Computed values

formula, system, method, remark, net Mo atom uptake per ALD cycle at 400 °C [atoms/nm²], net Si atom uptake per ALD cycle at 400 °C [atoms/nm²]
"thermal atomic layer deposition of MoSi2 on the Si-terminated (10-11) surface of hexagonal MoSi2 using sequential MoOCl4, SiCl4 and H2 pulses", "doses: 10 Pa for 2 s then 100 Pa for 10 s then 100 Pa for 10 s, with 5 s purges", a mean-field microkinetic model on optB88-vdW//rev-vdW-DF2 (worse than guessing on published processes), "this model missed its lab check; some by-products' volatility is assumed; saturation is unsure, as dense layers rebuild the surface; no growth of MoSi2; that may be false, as this functional puts deposition too far uphill", -0.12, -0.24